First-principles data

1. Zr<sub>3</sub>Co<sub>2</sub>Zn<sub>9</sub> [Immm]: DFT-r2SCAN magnetization 0.11 T, electron spin polarisation at ε<sub>F</sub> -10 %
2. orthorhombic TmFe4Si2 [#58]: DFT-r2SCAN nearest-neighbour bond length d(Fe–Si) 2.35 angstrom, nearest-neighbour bond length d(Tm–Si) 2.87 angstrom
3. KPd<sub>2</sub>Sb<sub>2</sub> [C2/m]: r²SCAN+rVV10 product of resistivity and electron mean free path along the least favourable axis 25.5 ×10⁻¹⁶ Ω m²
4. MgPd<sub>6</sub>Si<sub>4</sub> [P-6m2]: DFT-r2SCAN Im ε<sub>inter</sub> at ħω = 3 eV 15, Im ε<sub>inter</sub> at ħω = 5 eV 6.8
5. Hf<sub>3</sub>GeN<sub>2</sub> [P6<sub>3</sub>/mmc]: DFT-r2SCAN theoretical band gap 0.00 eV
6. spinel AgIn<sub>5</sub>S<sub>8</sub>: DFT-r2SCAN electron occupation of the 4d subshell per silver atom 9.8, silver 4d band centre (filled states only, valence band top at zero) -2.68 eV, electron occupation of the 5s subshell per indium atom 0.9, indium 5s band centre (filled states only, valence band top at zero) -6.13 eV, electron occupation of the 5p subshell per indium atom 1.5, electron occupation of the 3p subshell per sulfur atom 4.7
7. Zr<sub>3</sub>Rh<sub>2</sub>Au [P4/mmm]: DFT-r2SCAN second-order elastic constant C<sub>11</sub> 159 GPa, second-order elastic constant C<sub>12</sub> 158 GPa, second-order elastic constant C<sub>13</sub> 156 GPa, second-order elastic constant C<sub>33</sub> 195 GPa, second-order elastic constant C<sub>44</sub> 41.6 GPa, second-order elastic constant C<sub>66</sub> 41.8 GPa
8. Sm<sub>2</sub>DyYN<sub>4</sub> [P2/m]: DFT-HSE06 (remark: 4f levels left out) theoretical direct gap E<sub>g</sub>^dir 0.78 eV
9. K<sub>2</sub>Pd<sub>3</sub>Ag [R-3m]: DFT-r2SCAN volume per atom 20.8 Å3/atom
10. Co<sub>2</sub>TaGa [Fm-3m]: DFT-r2SCAN electron occupation of the 4p subshell per gallium atom 2.7, barycentre of the filled part of the Ga 4p band referenced to the Fermi energy -3.88 eV
11. Mg2Pd3P2 [C2/m]: DFT-r2SCAN Im ε<sub>inter</sub> at ħω = 3 eV 9.7, Im ε<sub>inter</sub> at ħω = 5 eV 7.1
12. MoIrPt<sub>2</sub> [Pmm2], 193Ir Mössbauer spectrum: DFT-r2SCAN Ir Mössbauer isomer shift with respect to iridium metal 0.31 mm/s